Computed values

tetragonal CuAl$_{2}$ (#140), point defect Au$_\text{Cu}$, rich limits from the elemental reference phases or the onset of spontaneous vacancy formation, neglecting secondary compound phases; optB86b-vdW on r²SCAN geometries (remark: not checked against measurements); solution energy of Au under Cu-rich conditions, relative to bulk Au: -0.14 eV; solution energy of Au under Al-rich conditions, relative to bulk Au: -0.62 eV
amorphous SiO2 of ordinary density, built by bond switching, one triplet O2 molecule, at one cell's lowest site, centred 2.81 Å from the nearest atom of the undisturbed glass, closest contact O to O 2.87 Å; r²SCAN on r²SCAN+rVV10 geometries (remark: not checked against measurements; the glass is a bond-switching model; the search can miss sites where the gas takes an electron or reacts; a structure isn't fully relaxed); gas insertion energy E$_{ins}$ (w.r.t. the free gas, negative for binding): -0.09 eV
hexagonal Zr (#194), point defect N$_\text{i}$, most favorable site, N 6-fold coordinated to Zr, μ_N referenced to NH$_{3}$ consumed and H$_{2}$ formed; r2SCAN meta-GGA (remark: this method missed its lab check on heats of solution); E$_{sol}$ (no ZPE): -3.16 eV; ZPE-corrected solution energy: -3.59 eV
an extra Al atom in amorphous Y2Si2O7, charge +1, Fermi level at mid-gap, mean over cells' lowest sites; r²SCAN+rVV10 on r²SCAN geometries (remark: not checked against measurements; a learned potential made the glass); solution energy with bulk aluminum as the reference state: -1.35 eV; solution energy relative to a free aluminum atom: -5.09 eV
interstitial Cu in amorphous HfSiO$_{4}$, net charge +2, Fermi energy at midgap, cell average over ground-state sites; HSE06 on r²SCAN geometries (remark: not checked against measurements; a learned potential made the glass); solution energy relative to a free copper atom: -1.95 eV
porous OSG (SiCOH) with CH3/Si = 2/3 (Si$_{27}$C$_{18}$O$_{45}$H$_{54}$ cell), one CO molecule, most stable location in one simulation box, center-to-nearest-atom distance in undisturbed glass: 2.81 Å, shortest contact: C···H 2.84 Å; PBE0-D3(BJ) on r²SCAN+rVV10 geometries (remark: not checked against measurements; the glass is a bond-switching model); gas insertion energy E$_{ins}$ (w.r.t. the free gas, negative for binding): -0.25 eV
interstitial Ru atom in organosilicate glass (SiCOH) with one methyl per three Si atoms, net charge +2, Fermi energy at midgap, cell average over ground-state sites; r²SCAN+rVV10 on r²SCAN geometries (remark: not checked against measurements; the glass is a bond-switching model); solution energy with bulk ruthenium as the reference state: 6.80 eV; solution energy relative to a free ruthenium atom: 0.13 eV
amorphous SiOCN with 11% H (modelled as Si40O40N18C10H14), one Ar atom, at one cell's lowest site, centred 2.78 Å from the nearest atom of the undisturbed glass, closest contact Ar to H 2.78 Å; PBE0-D3(BJ) on r²SCAN+rVV10 geometries (remark: not checked against measurements; the glass is a bond-switching model); gas insertion energy E$_{ins}$ (w.r.t. the free gas, negative for binding): -0.27 eV
interstitial Rh in amorphous MoN, relaxed from the largest voids, site-averaged; PBEsol on r²SCAN geometries (remark: not checked against measurements; a learned potential made the glass; the glass settled further at some sites); solution energy with bulk rhodium as the reference state: 0.61 eV
one extra Zn atom in organosilicate glass (SiCOH) with a 1:1 methyl:Si ratio, net charge +2, Fermi energy at midgap, cell average over ground-state sites; PBEsol on r²SCAN geometries (remark: not checked against measurements; the glass is a bond-switching model); solution energy with bulk zinc as the reference state: 3.80 eV; solution energy relative to a free zinc atom: 2.21 eV
interstitial Mg in amorphous Al$_{2}$O$_{3}$, q = 0, ensemble mean over amorphous models, lowest-energy site in each; HSE06 on r²SCAN geometries (remark: not checked against measurements; a learned potential made the glass; charge or spin leaves the guest in some cells); solution energy relative to a free magnesium atom: -0.84 eV
Ru (P63/mmc), H trapped at a vacancy, H next to 3 Ru, including the vacancy's formation, H taken from H2 gas; r²SCAN+rVV10 on rescaled r²SCAN geometries (remark: not checked against measurements); E$_{sol}$ (no ZPE): 2.72 eV; dissolution energy with r2SCAN zero-point correction: 2.76 eV
interstitial Rh in amorphous Al$_{2}$O$_{3}$, net charge +2, Fermi energy at midgap, cell average over ground-state sites; PBEsol on r²SCAN geometries (remark: not checked against measurements; a learned potential made the glass); solution energy with bulk rhodium as the reference state: 3.75 eV; solution energy relative to a free rhodium atom: -2.93 eV
interstitial Sb in amorphous W$_{2}$N, relaxed from the largest voids, site-averaged; PBEsol on r²SCAN geometries (remark: not checked against measurements; a learned potential made the glass; the glass settled further at some sites); solution energy with bulk antimony as the reference state: 0.08 eV
organosilica glass (SiCOH) with equimolar CH3 and Si (model composition Si$_{22}$C$_{22}$O$_{33}$H$_{66}$), one H2O molecule, most stable location in one simulation box, center-to-nearest-atom distance in undisturbed glass: 2.51 Å, shortest contact: H···O 2.07 Å; PBE0-D3(BJ) on r²SCAN+rVV10 geometries (remark: not checked against measurements; the glass is a bond-switching model); gas insertion energy E$_{ins}$ (w.r.t. the free gas, negative for binding): -0.51 eV
W2C (P-31m), Cu on C's site, the lowest of the inequivalent sites; PBEsol on r²SCAN geometries (remark: not checked against measurements); solution energy of Cu relative to bulk Cu and diamond: 3.62 eV
cubic Al$_{3}$Sc (#221), point defect O$_\text{i}$, energetically preferred site, O with 3 Al and 1 Sc neighbors, referenced to O$_{2}$ gas; r2SCAN meta-GGA (remark: not checked against measurements); E$_{sol}$ (no ZPE): -3.07 eV; ZPE-corrected solution energy: -3.03 eV